DFT results

r²SCAN run on intermetallic Sc3Rh in Immm, #71 finished: reflectivity at 450 nm = 41 %, reflectivity at 550 nm = 48 %, reflectivity at 633 nm = 53 %, reflectivity at 650 nm = 54 %
r²SCAN run on ordered Na2ZnSn0.5Ge0.5 in Amm2, #38 finished: formation enthalpy = -0.20 eV atom⁻¹
r²SCAN run on intermetallic ZrIrGa4 in Cmcm, #63 finished: imaginary part of the interband dielectric function at 3 eV = 21, imaginary part of the interband dielectric function at 5 eV = 11
r²SCAN run on CuCrTiS4 in P2/m finished: S 3p orbital occupancy per atom = 4.7, occupied S 3p band center relative to the Fermi level = -3.76 eV
r²SCAN run on intermetallic Pd2Ag3 in P4/mmm, #123 finished: Pd 4d contribution to N(EF) in states per eV per Pd atom = 0.20, Ag 4d contribution to N(EF) in states per eV per Ag atom = 0.044
r²SCAN run on intermetallic YSc3Mg4 in P4/mmm, #123 finished: (ρλ)_max (worst transport axis) = 15.3 ×10⁻¹⁶ Ω m², degree of spin polarization of the current = -10 %
r²SCAN run on intermetallic ZnGaAl2 in P6_3/mmc, #194 finished: unscreened free-electron (Drude) plasma energy = 9.97 eV, minimum unscreened plasma energy over polarizations = 9.60 eV, lowest volume plasmon energy Ep = 14.89 eV, plasmonic quality factor −ε1/ε2 at 633 nm = 2.1, solar absorptivity of the opaque material = 10 %, fraction of daylight transmitted by a 10-nm-thick film = 8 %
r2SCAN+U run on In2NpBr4Cl2 in C2/m, #12 finished: Vzz at the In nucleus = -2.34 ×10²¹ V/m², EFG asymmetry parameter η at the In site = 0.39, magnitude of the In quadrupole coupling constant = 43.7 MHz, highest nuclear quadrupole resonance frequency of indium = 7.19 MHz, Vzz at the Br nucleus = -8.06 ×10²¹ V/m², EFG asymmetry parameter η at the Br site = 0.64
r2SCAN+rVV10 run on potassium lead tin bromide KPbSnBr5 in C2/c, #15 finished: occupied Sn 5s band center relative to the valence band maximum = -4.83 eV, Sn 5p orbital occupancy per atom = 1.5, Br 4p orbital occupancy per atom = 5.4, occupied Br 4p band center relative to the valence band maximum = -2.00 eV
r²SCAN run on YNi5Ga7 in Imm2 finished: volume = 13.8 Å³/atom
r²SCAN run on VPN3 in Amm2, #38 finished: elastic stiffness C11 = 463 GPa, elastic stiffness C12 = 86.2 GPa, elastic stiffness C13 = 120 GPa, elastic stiffness C22 = 411 GPa, elastic stiffness C23 = 161 GPa, elastic stiffness C33 = 247 GPa
r²SCAN run on intermetallic La6CoAu2 in P2_1/c, #14 finished: La 5d contribution to N(EF) in states per eV per La atom = 0.96, La 4f contribution to N(EF) in states per eV per La atom = 0.099, Co 3d contribution to N(EF) in states per eV per Co atom = 0.35, Au 5d contribution to N(EF) in states per eV per Au atom = 0.053
r2SCAN+rVV10 shifted to the HSE06 gap run on cesium europium chloride CsEu2Cl5 in I4/mcm, #140 finished: absorption threshold for vertical transitions at α = 1 μm⁻¹ = 3.28 eV, calculated absorption onset energy minus bandgap = 0.01 eV, absorption threshold for vertical transitions at α = 10 μm⁻¹ = 3.93 eV, absorption coefficient at 589 nm from direct transitions = 0.00 per μm, maximum theoretical PV efficiency for a 0.5-micrometer-thick absorber (direct absorption only) = 2.3 %
r²SCAN run on iron cobalt aluminum carbide FeCo2AlC in P4/mmm, #123 finished: volumetric mass density = 6.82 g cm⁻³
r2SCAN+U run on Ag3FeF7 in Cm finished: volume magnetization μ0M = 0.31 T
r2SCAN+rVV10 run on BaInCl3 in P21/m finished: Ba 5p orbital occupancy per atom = 6.0, occupied Ba 5p band center relative to the valence band maximum = -11.62 eV, In 5s orbital occupancy per atom = 1.9, occupied In 5s band center relative to the valence band maximum = -1.90 eV, In 5p orbital occupancy per atom = 0.8, Cl 3p orbital occupancy per atom = 5.7
r²SCAN run on intermetallic Yb5Pt2 in C2/c, #15 finished: Yb 5d orbital occupancy per atom = 1.6, occupied Yb 5d band center relative to the Fermi level = -2.33 eV, Yb 4f orbital occupancy per atom = 13.7, occupied Yb 4f band center relative to the Fermi level = -0.32 eV, Pt 5d orbital occupancy per atom = 9.0, occupied Pt 5d band center relative to the Fermi level = -3.60 eV
r²SCAN run on intermetallic NiIr2Pt in P4mm, #99 finished: elastic stiffness C11 = 544 GPa, elastic stiffness C12 = 158 GPa, elastic stiffness C13 = 203 GPa, elastic stiffness C33 = 369 GPa, elastic stiffness C44 = 176 GPa, elastic stiffness C66 = 141 GPa
HSE run on lanthanum iron bromide La7FeBr12 in R-3, #148 finished: calculated min. direct gap = 0.62 eV
r²SCAN run on intermetallic Ru3RhAl4 in I4/mmm, #139 finished: formation enthalpy = -0.85 eV atom⁻¹
r²SCAN run on intermetallic Cu10Sn3 in P6_3/m, #176 finished: Cu 3d orbital occupancy per atom = 9.8, occupied Cu 3d band center relative to the Fermi level = -3.45 eV, Sn 5s orbital occupancy per atom = 1.5, occupied Sn 5s band center relative to the Fermi level = -8.34 eV, Sn 5p orbital occupancy per atom = 3.4, occupied Sn 5p band center relative to the Fermi level = -4.14 eV
r²SCAN run on intermetallic Zr2Zn2Al in Cmmm, #65 finished: elastic stiffness C44 = 66.5 GPa, elastic stiffness C55 = 93.7 GPa, elastic stiffness C66 = 90.2 GPa
r²SCAN run on intermetallic BaAuZn in P-6m2, #187 finished: calculated Eg^SOC = 0.00 eV
r²SCAN run on tetragonal Rh2CoSb finished: avg. Bader charge (Rh) = -0.48 e, avg. Bader charge (Co) = 0.41 e, avg. Bader charge (Sb) = 0.56 e